Computed values

DFT (r2SCAN) run on Cs2 Cu1 O12 Pu3 (C2/m) finished: cell volume per atom = 17 Å³ per atom